formula  symmetry  system  functional  result  experiment
AgCuAl₂O₄  P6̄m2, hexagonal  -  HSE06  theoretical smallest direct gap 3.38 eV; theoretical E_g^SOC 2.34 eV  -
cesium magnesium iodide  P6₃/mmc, hexagonal  -  HSE06  theoretical smallest direct gap 4.18 eV  band gap = 4.8 eV (CsNiCl3 type, approximate value)
magnesium indium oxide  P4₁22, tetragonal  -  HSE06  theoretical smallest direct gap 3.08 eV; theoretical E_g^SOC 3.06 eV  -
wolframite-type indium tantalate  -  -  HSE06  theoretical smallest direct gap 5.53 eV; density ρ 8.25 g/cc; energy relative to the most stable decomposition products -54 meV/atom  -
Rb₂SiSb₂  Ibam, orthorhombic  -  r2SCANh  theoretical smallest direct gap 1.50 eV; theoretical E_g^SOC 1.30 eV; density ρ 3.74 g/cc; energy relative to the most stable decomposition products 39 meV/atom  -
Cu₂CdGeSe₂S₂  C2, monoclinic  -  HSE06  theoretical smallest direct gap 1.20 eV; theoretical E_g^SOC 1.18 eV  -
aluminum chloride  C2/m, monoclinic  treated as non-magnetic  r²SCAN  theoretical smallest direct gap 6.02 eV  -
RbAg3Te2  C2/m  -  HSE06  theoretical smallest direct gap 1.01 eV  -
indium monoselenide  P3̄m1, trigonal  -  HSE06  theoretical smallest direct gap 0.99 eV; theoretical E_g^SOC 0.96 eV  InSe (phase not stated): band gap = 1.3 eV (298 K, direct, bulk); InSe (rhombohedral, R3m): smallest direct gap = 1.35 eV
Li₂HfMoO₆  Pc, monoclinic  -  r²SCAN  theoretical smallest direct gap 2.16 eV  -
TiSnO4  I41md  -  HSE06  theoretical smallest direct gap 3.48 eV; density ρ 5.71 g/cc; energy relative to the most stable decomposition products 58 meV/atom  -
Ag₂HgSiSe₄  Pmn2₁, orthorhombic  -  r²SCAN  theoretical smallest direct gap 0.40 eV  -